Calculated properties

Task: estimate the harmonic transition-state theory on rev-vdW-DF2 result for Ta(CH₃CH(CH₂)CH₃)Cl₄(ad) → Ta(CH₃C(CH₂)CH₃)Cl₄(ad) + H(ad) (Al₃Ta(110) slab, Al termination) (remark: this method missed its lab check on barriers; the barrier may be too low, as DFT didn't follow the whole path).
Answer: log10 k_fwd (s⁻¹) at 200 °C 5.9, log10 k_fwd (s⁻¹) at 300 °C 7.1, log10 k_fwd (s⁻¹) at 400 °C 8.0 and log10(k_rev/s⁻¹) at 300 °C, per site at unit coverages 10.5

Task: estimate the harmonic transition-state theory on rev-vdW-DF2 result for the reaction Ru(CH2CHCH2)2(cod)* + O* → Ru(CH2CHCH2)(CH2CCH2)(cod)* + OH* on Ru(0001) (cod: 1,5-cyclooctadiene) (remark: this method missed its lab check on barriers).
Answer: common logarithm of the rate constant of the forward reaction in s⁻¹ per site, at 200 °C and unit coverages 0.4, common logarithm of the rate constant of the forward reaction in s⁻¹ per site, at 300 °C and unit coverages 2.7 and common logarithm of the rate constant of the forward reaction in s⁻¹ per site, at 400 °C and unit coverages 4.2

Q: What does harmonic transition-state theory on r2SCAN+rVV10//rev-vdW-DF2 give for SiF₂N(CH₃)₂ dissociation into N(CH₃)₂ and SiF₂ on the Si-terminated (011) surface of MnP-type RhSi (lattice axes b < a < c) (remark: the same calculation in rev-vdW-DF2 missed its lab check on barriers)?
A: The log10 k_fwd (s⁻¹) at 200 °C is 6.9, the log10 k_fwd (s⁻¹) at 300 °C is 8.0, the log10 k_fwd (s⁻¹) at 400 °C is 8.8 and the log10(k_rev/s⁻¹) at 300 °C, per site at unit coverages is 10.8.

Q: What does harmonic transition-state theory on rev-vdW-DF2 give for the reaction Al(acac)(CH3)* → Al(acac)* + CH3* on Mo(111) (acac: acetylacetonate) (remark: this method missed its lab check on barriers)?
A: The log10 k_fwd (s⁻¹) at 200 °C is 6.7, the log10 k_fwd (s⁻¹) at 300 °C is 7.8, the log10 k_fwd (s⁻¹) at 400 °C is 8.6 and the log10(k_rev/s⁻¹) at 300 °C, per site at unit coverages is 8.5.

Task: estimate the harmonic transition-state theory on rev-vdW-DF2 result for the reaction SiF3N(CH3)2* → SiF2N(CH3)2* + F* on Si-terminated hexagonal MoSi2(10-11) (remark: this method missed its lab check on barriers).
Answer: log10 k_fwd (s⁻¹) at 200 °C 0.4, log10 k_fwd (s⁻¹) at 300 °C 2.2, log10 k_fwd (s⁻¹) at 400 °C 3.4, log10(k_rev/s⁻¹) at 300 °C, per site at unit coverages -1.7 and reactive sticking coefficient at 300 °C (log10) -10.7

Q: What does harmonic transition-state theory on r2SCAN+rVV10//rev-vdW-DF2 give for the H-transfer step from adsorbed Rh(CH₂CHCH₂)₂ to the Rh(211) surface, Rh(CH₂CHCH₂)₂* → Rh(CH₂CHCH₂)(CH₂CHCH)* + H* (remark: the same calculation in rev-vdW-DF2 missed its lab check on barriers; the slab's lower magnetic state isn't used)?
A: The log10 k_fwd (s⁻¹) at 200 °C is 8.0, the log10 k_fwd (s⁻¹) at 300 °C is 9.0, the log10 k_fwd (s⁻¹) at 400 °C is 9.7 and the log10(k_rev/s⁻¹) at 300 °C, per site at unit coverages is 4.6.

Q: What does harmonic transition-state theory on optB88-vdW//rev-vdW-DF2 give for the reaction CH3NC(CH3)O* + O* → CH3C(O)NCH2* + OH* on Ir(111) (remark: the same calculation in rev-vdW-DF2 missed its lab check on barriers)?
A: The common logarithm of the rate constant of the forward reaction in s⁻¹ per site, at 200 °C and unit coverages is -3.5, the common logarithm of the rate constant of the forward reaction in s⁻¹ per site, at 300 °C and unit coverages is -0.8, the common logarithm of the rate constant of the forward reaction in s⁻¹ per site, at 400 °C and unit coverages is 1.2 and the log10(k_rev/s⁻¹) at 300 °C, per site at unit coverages is 2.0.

Q: What does harmonic transition-state theory on rev-vdW-DF2 give for cyclo[CH₂CH₂CH₂CH₂CHCH]* → cyclo[CH₂CH₂CH₂CHCHCH]* + H* on W(110) (remark: this method missed its lab check on barriers)?
A: The log10 k_fwd (s⁻¹) at 200 °C is 11.7, the log10 k_fwd (s⁻¹) at 300 °C is 11.9, the log10 k_fwd (s⁻¹) at 400 °C is 12.1, the log10(k_rev/s⁻¹) at 300 °C, per site at unit coverages is 6.5 and the reactive sticking coefficient at 300 °C (log10) is 0.0.

Task: estimate the harmonic transition-state theory on optB88-vdW//rev-vdW-DF2 result for the reaction CH2C* → CH2* + C* on Si-terminated C54-TiSi2(111) (remark: the same calculation in rev-vdW-DF2 missed its lab check on barriers).
Answer: log10 k_fwd (s⁻¹) at 200 °C 0.2, log10 k_fwd (s⁻¹) at 300 °C 2.5 and log10 k_fwd (s⁻¹) at 400 °C 4.1

Task: estimate the harmonic transition-state theory on r2SCAN+rVV10//rev-vdW-DF2 result for the reaction Al(N(CH3)2)2Cl* → Al(N(CH3)2)2* + Cl* on Al/Ir-terminated IrAl(110) (remark: the same calculation in rev-vdW-DF2 missed its lab check on barriers).
Answer: log10 k_fwd (s⁻¹) at 200 °C 5.5, log10 k_fwd (s⁻¹) at 300 °C 6.9, log10 k_fwd (s⁻¹) at 400 °C 7.8, log10(k_rev/s⁻¹) at 300 °C, per site at unit coverages 7.8 and reactive sticking coefficient at 300 °C (log10) 0.0

Q: What does harmonic transition-state theory on optB88-vdW//rev-vdW-DF2 give for the reaction Ta(N(CH3)2)2* → Ta(N(CH3)2)* + N(CH3)2* on Si-terminated TaSi2(10-12) (remark: the same calculation in rev-vdW-DF2 missed its lab check on barriers)?
A: The log10 k_fwd (s⁻¹) at 200 °C is 7.2, the log10 k_fwd (s⁻¹) at 300 °C is 8.3, the log10 k_fwd (s⁻¹) at 400 °C is 9.0 and the log10(k_rev/s⁻¹) at 300 °C, per site at unit coverages is 8.3.

Task: estimate the harmonic transition-state theory on optB88-vdW//rev-vdW-DF2 result for the reaction AlH(EtCp)* → AlH* + (EtCp)* on Al/Co-terminated CoAl(110) (remark: the same calculation in rev-vdW-DF2 missed its lab check on barriers; no saddle, and the path may rise further).
Answer: log10 k_fwd (s⁻¹) at 200 °C 5.7, log10 k_fwd (s⁻¹) at 300 °C 7.0, log10 k_fwd (s⁻¹) at 400 °C 8.0 and log10(k_rev/s⁻¹) at 300 °C, per site at unit coverages 4.9

Q: What does harmonic transition-state theory on optB88-vdW//rev-vdW-DF2 give for the reaction Ni(iPr-dad)* → Ni(CH3CH(CH3)NCHCHNC(CH3)CH3)* + H* on Al/Ni-terminated NiAl(110) (iPr-dad: 1,4-diisopropyl-1,4-diazabutadiene) (remark: the same calculation in rev-vdW-DF2 missed its lab check on barriers)?
A: The log10 k_fwd (s⁻¹) at 200 °C is 4.1, the log10 k_fwd (s⁻¹) at 300 °C is 5.4, the log10 k_fwd (s⁻¹) at 400 °C is 6.3 and the log10(k_rev/s⁻¹) at 300 °C, per site at unit coverages is 5.6.

Q: What does harmonic transition-state theory on optB88-vdW//rev-vdW-DF2 give for AlClF₂* → AlClF* + F* on Al/Rh-terminated RhAl(110) (remark: the same calculation in rev-vdW-DF2 missed its lab check on barriers)?
A: The log10 k_fwd (s⁻¹) at 200 °C is 7.0, the log10 k_fwd (s⁻¹) at 300 °C is 8.0, the log10 k_fwd (s⁻¹) at 400 °C is 8.8, the log10(k_rev/s⁻¹) at 300 °C, per site at unit coverages is 11.4 and the reactive sticking coefficient at 300 °C (log10) is 0.0.

Task: estimate the harmonic transition-state theory on rev-vdW-DF2 result for the formation of 2 SiH₂* from SiH₂SiH₂* on the Si termination of TiSi(210) (cell axes ordered b < c < a) (remark: this method missed its lab check on barriers; the saddle has no imaginary mode on a rigid slab).
Answer: log10 k_fwd (s⁻¹) at 200 °C 4.9, log10 k_fwd (s⁻¹) at 300 °C 6.3, log10 k_fwd (s⁻¹) at 400 °C 7.4 and log10(k_rev/s⁻¹) at 300 °C, per site at unit coverages 9.4

Q: What does harmonic transition-state theory on optB88-vdW//rev-vdW-DF2 give for HCHO* → CH₂* + O* on Ni/Si-terminated NiSi(111) (remark: the same calculation in rev-vdW-DF2 missed its lab check on barriers)?
A: The log10 k_fwd (s⁻¹) at 200 °C is 5.8, the log10 k_fwd (s⁻¹) at 300 °C is 7.1, the log10 k_fwd (s⁻¹) at 400 °C is 8.0, the log10(k_rev/s⁻¹) at 300 °C, per site at unit coverages is -2.6 and the reactive sticking coefficient at 300 °C (log10) is 0.0.

Task: estimate the harmonic transition-state theory on r2SCAN+rVV10//rev-vdW-DF2 result for the reaction Al(CH3)3* → Al(CH3)2* + CH3* on Al-terminated θ-CuAl2(001) precovered with 2.2 hfac per nm² (1.83 nm² cell, hfac: hexafluoroacetylacetonate) (remark: the same calculation in rev-vdW-DF2 missed its lab check on clean surfaces' barriers; the layer rearranges into a lower form than its reference; the surface itself rearranges; counts from the reactant's rearranged layer; the search may have missed a lower arrangement of the layer; may be too fast, as any rise to the separated fragments isn't counted).
Answer: log10 k_fwd (s⁻¹) at 200 °C 5.7, log10 k_fwd (s⁻¹) at 300 °C 6.5 and log10 k_fwd (s⁻¹) at 400 °C 7.1

Task: estimate the harmonic transition-state theory on r2SCAN+rVV10//rev-vdW-DF2 result for the reaction NH* → H* + N* on Si-terminated NbSi2(10-12) (remark: the same calculation in rev-vdW-DF2 missed its lab check on barriers; the surface itself rearranges).
Answer: log10 k_fwd (s⁻¹) at 200 °C -1.4, log10 k_fwd (s⁻¹) at 300 °C 1.2, log10 k_fwd (s⁻¹) at 400 °C 3.0 and log10(k_rev/s⁻¹) at 300 °C, per site at unit coverages 1.9

Q: What does harmonic transition-state theory on rev-vdW-DF2 give for the dissociation step *CHC → *CH + *C on the (110) facet of CoSi₂ terminated by both Co and Si (remark: this method missed its lab check on barriers)?
A: The log10 k_fwd (s⁻¹) at 200 °C is -4.8, the log10 k_fwd (s⁻¹) at 300 °C is -1.7, the log10 k_fwd (s⁻¹) at 400 °C is 0.5 and the log10(k_rev/s⁻¹) at 300 °C, per site at unit coverages is 0.0.

Q: What does harmonic transition-state theory on optB88-vdW//rev-vdW-DF2 give for adsorbed NH₃ + adsorbed F → adsorbed NH₂ + adsorbed HF on Al-terminated Al₃Ti(110) (remark: the same calculation in rev-vdW-DF2 missed its lab check on barriers; a lower minimum lies just before the saddle)?
A: The common logarithm of the rate constant of the forward reaction in s⁻¹ per site, at 200 °C and unit coverages is -2.6, the common logarithm of the rate constant of the forward reaction in s⁻¹ per site, at 300 °C and unit coverages is 0.0 and the common logarithm of the rate constant of the forward reaction in s⁻¹ per site, at 400 °C and unit coverages is 1.8.

Q: What does harmonic transition-state theory on rev-vdW-DF2 give for the I-transfer step from adsorbed CH₃CH₂I to the Co(0001) surface, CH₃CH₂I* → C₂H₅* + I* (remark: this method missed its lab check on barriers; the barrier may be too low, as DFT didn't follow the whole path)?
A: The log10 k_fwd (s⁻¹) at 200 °C is 11.4, the log10 k_fwd (s⁻¹) at 300 °C is 11.8, the log10 k_fwd (s⁻¹) at 400 °C is 12.0, the log10(k_rev/s⁻¹) at 300 °C, per site at unit coverages is 0.6 and the reactive sticking coefficient at 300 °C (log10) is 0.0.

Task: estimate the harmonic transition-state theory on optB88-vdW//rev-vdW-DF2 result for the splitting of surface-bound Ta(CH₃)₂(NH₂)Cl₂ into surface-bound Ta(CH₃)(NH₂)Cl₂ and CH₃ on the nitrogen-terminated (101̄1) face of the epsilon phase of TaN (remark: the same calculation in rev-vdW-DF2 missed its lab check on barriers).
Answer: log10 k_fwd (s⁻¹) at 200 °C 9.8, log10 k_fwd (s⁻¹) at 300 °C 10.4, log10 k_fwd (s⁻¹) at 400 °C 10.8 and log10(k_rev/s⁻¹) at 300 °C, per site at unit coverages 0.6

Task: estimate the harmonic transition-state theory on rev-vdW-DF2 result for the elementary step C₂H₅* + O* → C₂H₄* + OH* on Ni(111) (remark: this method missed its lab check on barriers).
Answer: common logarithm of the rate constant of the forward reaction in s⁻¹ per site, at 200 °C and unit coverages 4.2, common logarithm of the rate constant of the forward reaction in s⁻¹ per site, at 300 °C and unit coverages 5.7, common logarithm of the rate constant of the forward reaction in s⁻¹ per site, at 400 °C and unit coverages 6.8 and log10(k_rev/s⁻¹) at 300 °C, per site at unit coverages 4.5

Q: What does harmonic transition-state theory on rev-vdW-DF2 give for the reaction AlH(Cp)* → AlH* + (Cp)* on Al/Sc-terminated Al3Sc(111) (remark: this method missed its lab check on barriers)?
A: The log10 k_fwd (s⁻¹) at 200 °C is 6.9, the log10 k_fwd (s⁻¹) at 300 °C is 7.9, the log10 k_fwd (s⁻¹) at 400 °C is 8.7 and the log10(k_rev/s⁻¹) at 300 °C, per site at unit coverages is 4.0.

Q: What does harmonic transition-state theory on r2SCAN+rVV10//rev-vdW-DF2 give for the reaction N(CH3)2* + NH3* → HN(CH3)2* + NH2* on Mo/N-terminated β-Mo2N(001) (remark: the same calculation in rev-vdW-DF2 missed its lab check on barriers; the program warned about an electronic state)?
A: The common logarithm of the rate constant of the forward reaction in s⁻¹ per site, at 200 °C and unit coverages is 12.0, the common logarithm of the rate constant of the forward reaction in s⁻¹ per site, at 300 °C and unit coverages is 12.0 and the common logarithm of the rate constant of the forward reaction in s⁻¹ per site, at 400 °C and unit coverages is 12.0.

Task: estimate the harmonic transition-state theory on optB88-vdW//rev-vdW-DF2 result for the reaction Hf(N(CH3)2)2(NH2)* → Hf(N(CH3)2)2(NH)* + H* on Hf/N-terminated HfN(100) (remark: the same calculation in rev-vdW-DF2 missed its lab check on barriers; the program warned about an electronic state; the barrier may be too low, as DFT didn't follow the whole path).
Answer: log10 k_fwd (s⁻¹) at 200 °C 6.0, log10 k_fwd (s⁻¹) at 300 °C 7.2, log10 k_fwd (s⁻¹) at 400 °C 8.0 and log10(k_rev/s⁻¹) at 300 °C, per site at unit coverages -0.7